Compound  Symmetry  Case  Method  Remark  Result
monoclinic tin sesquioxide  #12  -1% biaxial strain in the (001) plane  MACE-MPA-0+D3(BJ) (machine-learned potential)  without LO-TO splitting  maximum zone-center phonon frequency (no LO-TO splitting) 571 cm⁻¹
orthorhombic Ge1 Sn3  #67  -  r2SCAN meta-GGA  -  formation energy 0.13 eV atom⁻¹
trigonal Cl1 Fe1 Li1 O6  #149  -  HSE06 hybrid DFT  -  net magnetic moment μ 0.22 μ_B/atom
rhombohedral Cu1 In1 Sn1  #166  -  HSE06 hybrid DFT  doubtful: it includes the strain energy of another functional's geometry  formation energy -0.02 eV atom⁻¹
cubic Cr2 Mn1 Ta1  #216  -1.2% biaxial strain in the (111) plane  r2SCAN meta-GGA  -  electronic DOS in a window of about ±0.2 eV centered on the Fermi energy 0.500 states/eV per atom; avg. Fermi velocity v_F 2.580 10⁵ m/s; strain energy 4.065 meV per atom; mean in-plane stress σ_∥ (positive = tensile) -4.358 GPa
cubic Ag1 Fr2 I6 Lu1  #225  -  DFT (PBEsol)  -  calculated energy gap 1.99 eV
CsRbK4Te2H2  I4/mmm  -1.5% uniaxial strain along [110]  DFT (PBEsol)  without LO-TO splitting  maximum zone-center phonon frequency (no LO-TO splitting) 856 cm⁻¹
rhombohedral C1 Si3  #160  at 10 GPa  r2SCAN meta-GGA  doubtful: the k-mesh, or the interpolation on it, may be too coarse  electronic DOS in a window of about ±0.2 eV centered on the Fermi energy 0.197 states/eV per atom; avg. Fermi velocity v_F 8.692 10⁵ m/s; direction-averaged Drude plasma frequency 5.622 eV; ħω_p,ab 5.865 eV; free-carrier plasma energy in the c direction 5.100 eV; ⟨ρλ⟩ (orientational average) 14.45 10⁻¹⁶ Ω m²